DFT results

We ran LAK ΔSCF on r²SCAN geometries on an N atom (bonded to 6 Ti at 2.08 to 2.20 Å; 3.0 Å from the defect's centre; 2.1 Å into the electrode from the electrode's outer plane) at an N vacancy (4.2 Å into the electrode from the electrode's outer plane) in a stack of monoclinic HfO2(010) sandwiched between TiN(001) electrodes (remark: atoms' shifts narrowly missed their lab check; one small model of the interface; the stack has a lower, rebuilt form) and found that its N 1s CEBE (zero at E_F, scale calibrated to one measured line) is 397.11 eV and its N 1s XPS chemical shift from the mean line of the electrode interior in the defect-free stack is 0.14 eV.

We ran HSE06-D3//r²SCAN+rVV10 on Mo(CO)6 adsorbed on F-terminated Si(100)-(2×1) with one F per dimer atom (0.85 intact molecules per nm²) (remark: not checked against measurements) and found that its E_ad (negative values indicate attraction to the surface) is -0.65 eV.

When the aqueous cleavage of the Si-O bond of Si(OH)3-OSi(NH2)3 (a cluster model of silicon oxynitride) by F⁻ (3 further explicit waters, etchant at 1 mol/L, associative path) is calculated with ωB97M-V/C-PCM//B3LYP-D4 (remark: this method missed its lab check; the change with temperature is unreliable), the log10 of the per-bond transition state theory rate in s⁻¹ at 80 °C in 1 M etchant is 2.3.

We ran PW6B95-D3(BJ)//ωB97X-D3(BJ) on Pt(NH2)3F3 + NH3 → Pt(NH2)4F2 + HF (gas-phase protonolysis) (remark: the same calculation in ωB97M-V missed its lab check on activation energies; spin-contaminated; part of the path wasn't followed, so the barrier may be higher) and found that its enthalpy of activation at 298 K (singlet pathway, from separated reactants) is 55.7 kJ/mol.

When the gas-phase ligand exchange Ta(N(CH3)2)5 + AlH(CH3)2 → TaH(N(CH3)2)4 + Al(N(CH3)2)(CH3)2 is calculated with ωB97M-V//ωB97X-D3(BJ), the Eckart tunnelling factor κ at 100 °C for the highest TS is 1, the Eckart tunnelling factor κ at 200 °C for the highest TS is 1, the Eckart tunnelling factor κ at 300 °C for the highest TS is 1 and the Eckart tunnelling factor κ at 400 °C for the highest TS is 1.

We ran r²SCAN on HSE06 geometries on S on O's site in HfZrO4 in Pc (polar orthorhombic phase, Hf and Zr in alternate (001) planes, charge +1, spin 1/2, on the O site with 2 Hf and 1 Zr at a mean 2.11 Å, about C1 symmetry, nucleus: O with 2 Hf at 2.15 to 2.25 Å and 2 Zr at 2.18 to 2.23 Å, 2.88 Å from the atom with the most spin) (remark: this charge is never the stable one; in a test radical the isotropic part was over 25% off the all-electron value) and found that its ¹⁷O isotropic hyperfine coupling constant is -7.08 MHz and its axial component of the ¹⁷O hyperfine tensor, (A∥ − A_iso)/2 is -3.49 MHz.

When MgZnO2 (Pmc21) with Ce on 12.5% of the Zn sites (2.6×10²¹ cm⁻³) (ordered alloy, periodic array of neutral dopants, at the undoped r2SCAN lattice, no spin-orbit coupling) is calculated with DFT-r2SCAN (remark: not checked against measurements; dopant states pin the Fermi level, so the carrier count is an estimate), the mean energy of the minority-spin Ce f level in the conduction band (above the valence band edge) is 5.99 eV, the bottom of the minority-spin Ce f level in the conduction band (above the valence band edge) is 4.87 eV, the top of the minority-spin Ce f level in the conduction band (above the valence band edge) is 8.62 eV, the filling of the minority-spin Ce f level in the conduction band is 0.0 % and the share on Ce of the minority-spin Ce f level in the conduction band is 77 %.

When the transition state for diffusion of H into the stepped Ir(211) surface (most weakly bound H adatom at a coverage of 15.1 atoms/nm² (11 per cell), the rest remaining adsorbed, between its most stable surface site and its most stable subsurface site within 2.15 Å of the surface) is calculated with rev-vdW-DF2, the signed vertical distance of H above the clean slab's top atoms is -1.42 Å, the H–Ir nearest-neighbour distance is 1.72 Å, the r(H···H) to the closest other H in the layer is 2.58 Å and the H Bader charge is -0.10 e.